r²SCAN on HSE06 geometries gives C on N's site next to a vacancy of N in wurtzite AlN in P63mc (charge +1, spin 1/2, about Cs symmetry, nucleus: Al with 2 N at 1.84 Å and 1 C at 1.85 Å, 3.47 Å from the atom with the most spin) (remark: the isotropic part lacks core polarization) an isotropic ²⁷Al hyperfine coupling a of -21.4 MHz and an axial ²⁷Al hyperfine coupling b (A∥ = a + 2b) of 3.87 MHz.
PBEsol on HSE06 geometries predicts that C on Al's site in α-Al2O3 in R-3c (charge +2, spin 1/2, about C1 symmetry, nucleus: Al with 6 O at 1.86 to 2.02 Å, 2.02 Å from the atom with the most spin) (remark: the isotropic part lacks core polarization) has an isotropic ²⁷Al hyperfine coupling a of -11.0 MHz and an axial ²⁷Al hyperfine coupling b (A∥ = a + 2b) of 0.49 MHz.